Simulation summary

Formula; Symmetry; System; Functional; Remark; Substitution energy [eV]
ZrBaO3; No. 74; K atom occupying a Ba lattice site, 1 in 8; GGA-PBEsol; -; 4.3
Fe13Ge3; No. 221; Sb atom occupying a Ge lattice site, 1 in 6; r²SCAN; -; 0.8
Sn3SeTe2; No. 164; S atom occupying a Se lattice site, 1 in 4; PET-OMat-S (machine-learned potential); -; 0.1
Sc2SrO4; No. 227; Sn atom occupying a Sc lattice site, 1 in 8; r²SCAN+rVV10; -; 6.7
TaSrBa2O6; No. 14; Na atom occupying a Sr lattice site, 1 in 4; HSE; doubtful: it includes the strain energy of another functional's geometry; 5.1
KICl2; P63/mmc; Ba substituting for K, 1 in 8; r²SCAN; -; -1.4
TiS; No. 187; Br atom occupying a S lattice site, 1 in 18; BLYP; doubtful: it includes the strain energy of another functional's geometry; 2.3
rutile-like CoC4N6; -; S atom occupying a N lattice site (next to 1 C), 1 in 24; HSE; -; 1.6
SnInZr2; No. 123; Cd atom occupying an In lattice site, 1 in 8; GGA-PBEsol; -; 0.2
Hf3AlN; Cmcm; Cd substituting for Al, 1 in 6; MACE-MPA-0 (machine-learned potential); -; 1.0
Ti2ZrHf5N4; No. 1; B atom occupying a N lattice site (next to 3 Hf, 2 Ti and 1 Zr), 1 in 12; HSE; -; 2.3
TaIrCo4; F-43m; Fe substituting for Co, 1 in 16; PET-OMat-S (machine-learned potential); -; -0.1
AlInSb2; No. 6; Sn atom occupying an In lattice site (site 3 of 3), 1 in 12; HSE; doubtful; 1.1
ScAs; No. 194; Mg atom occupying a Sc lattice site, 1 in 16; r²SCAN; -; 2.2
wurtz-stannite Cu2MgSiS4; -; Ag atom occupying a Cu lattice site, 1 in 8; r²SCAN+rVV10+SOC; -; 0.5
SnHgSrBa; No. 216; Bi atom occupying a Sn lattice site, 1 in 8; MACE-MPA-0 (machine-learned potential); -; -0.5
6R-TaS2; -; Fe atom occupying a Ta lattice site (site 1 of 2), 1 in 8; SevenNet-0 (machine-learned potential); doubtful: it includes the strain energy of another functional's geometry; 1.7
AlAgTe2; No. 122; vanadium atom occupying an Al lattice site, 1 in 8; DFT-LDA; doubtful: it includes the strain energy of another functional's geometry; 1.7
hexagonal LiKSO4; -; N atom occupying an O lattice site (2-fold site), 1 in 24; r²SCAN+rVV10; doubtful: it includes the strain energy of another functional's geometry; 5.4
cubic K2CsSb; -; Se atom occupying a Sb lattice site, 1 in 8; HSE; doubtful; -0.3
Hg4Mg2Se3Te3; No. 1; Al atom occupying a Hg lattice site (site 3 of 4), 1 in 12; BEEF-vdW; doubtful: it includes the strain energy of another functional's geometry; -1.0
L12 Rh3Ta; -; In atom occupying a Ta lattice site, 1 in 8; TM; doubtful; 1.4
Li6S2Se; No. 12; O atom occupying a S lattice site, 1 in 8; GGA-PBEsol; -; -0.4
In3GaPSb3; P1; Si substituting for P, 1 in 4; DFT-LDA; doubtful; 1.1
CrNaSe2; No. 164; Ni atom occupying a Cr lattice site, 1 in 9; r²SCAN+rVV10; -; 2.1
Ti4Ga2AlGe5; C2; Nb substituting for Ti (12-fold site), 1 in 16; SevenNet-l3i5 (machine-learned potential); -; 0.3
C15 TiCo2; Fd-3m; K substituting for Ti, 1 in 8; SevenNet-l3i5 (machine-learned potential); -; 4.3
VTi2Ta3C6; No. 2; Mo atom occupying a Ta lattice site (site 2 of 2), 1 in 6; PET-MAD-S 1.6 (machine-learned potential); -; 1.4
Ga8RhSc2; No. 65; Y atom occupying a Sc lattice site, 1 in 6; GGA-PBEsol; -; -0.1
cubic V2ZrO7; No. 205; Ir atom occupying a Zr lattice site, 1 in 4; r²SCAN; -; 9.5
InYSe3; No. 160; I atom occupying a Se lattice site (next to 1 In), 1 in 21; DFT-LDA; doubtful: it includes the strain energy of another functional's geometry; 0.1
SnWTa2S8; No. 1; Se atom occupying a S lattice site (site 4 of 8), 1 in 16; DFT-LDA; doubtful: it includes the strain energy of another functional's geometry; 0.5